ZrV2F8 in C2/m was studied in r²SCAN+U, where its hole effective mass along the c axis equals 2.6 m₀ and its b-axis hole effective mass equals 43 m₀. C$_{14}$H$_{13}$AgClN$_{5}$O$_{4}$ in P2$_{1}$/m, monoclinic was studied in r²SCAN+rVV10, where its b-axis hole effective mass equals 1.1 m₀ and its hole effective mass at 7° from [101] equals 28 m₀. Within r²SCAN, argyrodite (Ag$_{8}$GeS$_{6}$) is found to have a hole effective mass along the c axis of 1.8 m₀, a hole effective mass along the a axis of 2.4 m₀ and a b-axis hole effective mass of 3.9 m₀. Within r²SCAN, Rb$_{2}$TlInO$_{4}$ in P2/m, monoclinic is found to have a hole effective mass at 18° from [10$\bar{1}$] of 1.1 m₀, a b-axis hole effective mass of 2.9 m₀ and a hole effective mass at 10° from [101] of 4.3 m₀.